DFT results

With r²SCAN, we obtain for a neutral V_S center in wurtzite zinc(II) sulfide (P6₃mc) (36-atom supercell, S-rich conditions) a defect formation energy of 4.16 eV.
Calculations on FeNiGe₂ (Pmn2₁) with PBEsol yield a bulk modulus of 177 GPa.